DFT results

Within AM05, MnNi₅ (P2/m) is found to have an electronic density of states near the Fermi level (within about 0.4 eV) of 1.389 states/eV per atom, a spin polarization near the Fermi level of -17.66 % and a largest local spin magnetic moment μ_spin of 3.017 μ_B.
BaV₂As₂O₁₁ (R3̄m) was studied in DFT (PBEsol) (remark: doubtful), where its hole eff. mass (directional harmonic avg.) equals 1.555 mₑ.